r2SCAN shifted to the HSE06 gap predicts that SnSrTeO<sub>6</sub> (space group P-31c, No. 163) has a refractive index for 589 nm light polarised normal to the c axis of 1.83 and a refractive index along the c axis at 589 nm of 1.78. r2SCAN+rVV10 shifted to the HSE06 gap predicts that Tl2NpO2Cl4 (space group C2/m) has an index of refraction at 49° to the a-axis for a wavelength of 589 nm of 2.00, a refractive index along the b axis at 589 nm of 2.08 and an index of refraction at 589 nm for light polarized 39° from the c-axis of 2.09. r2SCAN+U shifted to the HSE06 gap gives Ca2MnSbO6 (space group P-1) an index of refraction at 43° to the a-axis for a wavelength of 589 nm of 2.05, an index of refraction at 47° to the a-axis for a wavelength of 589 nm of 2.13 and an index of refraction at 589 nm for light polarized 45° from the c-axis of 2.14. r2SCAN shifted to the HSE06 gap predicts that PbLi<sub>2</sub>SiSeS<sub>3</sub> (space group Cm, No. 8) has a refractive index along the b axis at 589 nm of 2.73, a refractive index at 589 nm nearly normal to the bc plane of 2.77 and an index of refraction at 589 nm for light polarized 10° from the c-axis of 2.92. r2SCAN shifted to the HSE06 gap gives IrCu<sub>2</sub>Li<sub>2</sub>O<sub>6</sub> (space group C2/m, No. 12) an index of refraction at 26° to the a-axis for a wavelength of 589 nm of 4.01, an index of refraction at 589 nm for light polarized 52° from the c-axis of 2.93 and a refractive index along the b axis at 589 nm of 6.12. r2SCAN+rVV10 shifted to the HSE06 gap gives Sr2P7Cl (space group C2/c) a RI (589 nm, ⊥ bc plane) of 2.83, a refractive index along the b axis at 589 nm of 2.85 and a refractive index along the c axis at 589 nm of 2.94. r2SCAN shifted to the HSE06 gap predicts that LiTlO2 (space group I41/amd) has a refractive index for 589 nm light polarised normal to the c axis of 2.54 and a refractive index along the c axis at 589 nm of 2.50. r2SCAN+rVV10 shifted to the HSE06 gap gives ordered Sn<sub>0.5</sub>Ge<sub>0.5</sub>Cl<sub>2</sub> (space group C2/m, No. 12) a RI (589 nm, ⊥ bc plane) of 2.19, a refractive index along the b axis at 589 nm of 2.30 and a refractive index along the c axis at 589 nm of 2.31. r2SCAN shifted to the HSE06 gap gives RbK2PrV2O8 (space group P-3m1) a refractive index for 589 nm light polarised normal to the c axis of 1.83 and a refractive index along the c axis at 589 nm of 1.90. r2SCAN+rVV10 shifted to the HSE06 gap gives C<sub>16</sub>H<sub>20</sub>O<sub>2</sub> (space group P-1, No. 2) a refractive index at 589 nm in a direction 19° from the b axis of 1.56, an index of refraction at 589 nm for light polarized 21° from the c-axis of 1.93 and an index of refraction at 39° to the a-axis for a wavelength of 589 nm of 1.99. r2SCAN shifted to the HSE06 gap predicts that AcNaF<sub>4</sub> (space group P4/mmm, No. 123) has a refractive index for 589 nm light polarised normal to the c axis of 1.49 and a refractive index along the c axis at 589 nm of 1.47. r2SCAN shifted to the HSE06 gap+SOC gives BiMgRaH (space group P3m1, No. 156) a refractive index for 589 nm light polarised normal to the c axis of 4.05 and a refractive index along the c axis at 589 nm of 3.49.